Task: estimate the PBE result for ZrTaSi2 (Amm2).
Answer: formation energy from the elements -0.38 eV/atom

Q: What does r2SCAN give for SbCoO₃ (Pnma)?
A: The largest atomic spin magnetic moment is 2.630 μ_B.

Q: What does PBEsol give for MgZn4O5 (I-4m2)?
A: The volume is 11.8 Å³/atom.

Experimentally, unstrained NiFe (tetrataenite, P4/mmm) has a density of 8.28 g/cm³.
Q: What does PBE give for NiFe (R3̄m) (biaxial ε∥ = -1.6%, (0001) plane)?
A: The cell length a is 2.476 Å, the length of lattice vector c is 12.50 Å, the density is 8.603 g/cm^3, the mean nearest-neighbour (NN) spacing is 2.476 Å, the shortest center-to-vertex distance in the Fe coordination polyhedron is 2.476 Å and the maximum distance from Fe to its first-shell neighbors is 2.526 Å.

Q: What does LDA give for GaInY₂N₄ (P2/m)?
A: The wavenumber of the lowest-lying optical phonon at the Brillouin zone centre (negative if imaginary) is -25.10 cm⁻¹.

Q: What does PBE+U give for rhombohedral perovskite LaNiO₃?
A: The formation energy from the elements is -2.49 eV/atom.

Q: What does PBE give for LuH₃O₃ (P6₃) (+3% equibiaxial strain in (112̄0), other strain components zero) (remark: doubtful: a control may not isolate what it is meant to, or may not be quite as described)?
A: The electron band mass is 0.45 m_e.

Task: estimate the GFN1-xTB (tight binding) result for 2H-WSSe (P63mc) (+2% biaxial strain in the (0001) plane, other dimensions held) (remark: doubtful: it relaxed to a cell whose proportions differ from the given one's by over 8%).
Answer: wavenumber of the lowest-lying optical phonon at the Brillouin zone centre (negative if imaginary) 20.98 cm⁻¹

Q: What does HSE06@PBE give for InGa₂AlP₄ (Amm2) (biaxial ε∥ = -1%, (100) plane)?
A: The calculated VBM–CBM gap is 2.01 eV.

Task: estimate the vdW-DF-cx result for CdZnW2O8 (P2) (-3% biaxial strain in the (001) plane) (remark: doubtful).
Answer: mh* (harmonic average over directions) 1.335 m_e

Q: What does LDA give for Ga4N3As (Pmm2)?
A: The density of electronic states g(E) within roughly 0.2 eV on either side of the Fermi level is 0.095 states/eV per atom.

Measurements on CoSi (P213) find a formation enthalpy of -0.52 eV/atom (298 K).
Task: estimate the PBE result for CoSi (F4̄3m) (remark: doubtful: it includes the strain energy of another functional's geometry).
Answer: formation energy from the elements 0.39 eV/atom

Q: What does PBE give for Ca2AgAuP2 (P-6m2) (on the lattice of Sr2AgAuP2) (remark: doubtful)?
A: The density of electronic states g(E) within roughly 0.2 eV on either side of the Fermi level is 0.064 states/eV per atom.

Task: estimate the PBEsol+D3 result for MgZn2Te3 (P3m1).
Answer: calculated minimum direct band gap 1.309 eV

Q: What does PET-MAD-S 1.6+D3(BJ) (machine-learned potential) give for HfGeSi₂O₈ (Imm2) (biaxial ε∥ = -2%, (001) plane)?
A: The volume is 9.1 Å³/atom.

Q: What does HSE06@PBE give for La₂YAl₃O₉ (Cmmm)?
A: The calculated VBM–CBM gap is 5.00 eV.